monoclinic hafnium oxide, (Lu_Hf–Cu_i) defect complex by HSE => metastable E(0/-) - E_VBM 5.16 eV, metastable E_CBM - E(0/-) 0.53 eV, metastable E(-/2-) - E_VBM 4.89 eV, metastable E_CBM - E(-/2-) 0.80 eV
monoclinic zirconia (space group P21/c, #14), (N_O–V_O) defect complex by HSE => metastable E(5+/4+) - E_VBM 1.22 eV, metastable E_CBM - E(5+/4+) 3.98 eV, metastable E(4+/3+) - E_VBM 1.48 eV, metastable E_CBM - E(4+/3+) 3.72 eV, metastable E(3+/2+) - E_VBM 1.71 eV, metastable E_CBM - E(3+/2+) 3.50 eV